Calculated properties

the sublimation Al2(C8H15N2)2(Et)4(s) → Al2(C8H15N2)2(Et)4(g) (C8H15N2 has SMILES CCC(C)N=C1CCC[N-]1), molecular crystal, space group P21/c, 2 formula units per primitive cell by rev-vdW-DF2 (remark: this method missed its lab check on differences between like compounds; probably too high, as the crystal has no thermal expansion or disorder) => sublimation entropy at 298 K and 1 bar 254 J/(mol K)